Computed values

compound  system  method  remark  mean O 1s ΔBE (initial state, same atoms, defective minus defect-free) [eV]
amorphous phase of In-Ga-Zn-O with 3:1:1 cation stoichiometry  14 O atoms (those within 4 Å of the defect) at an O vacancy holding one H (charge +1; as H on metal; the missing O was bonded to 1 In and 2 Ga; nearest metals Ga at 1.9 Å, Ga at 2.2 Å, In at 2.8 Å, In at 3.4 Å and In at 3.5 Å)  r2SCAN  not checked against measurements; a learned potential made the glass; without the cell's charged background, about 0.2 eV higher per unit of positive charge  0.11